Computed values

| crystal | space group | case | method | distance from the Au atom to its nearest neighbour, F (charge +1) [Å] |
|---|---|---|---|---|
| CaF2 | Fm-3m | interstitial Au | DFT (r2SCAN) | 2.41 |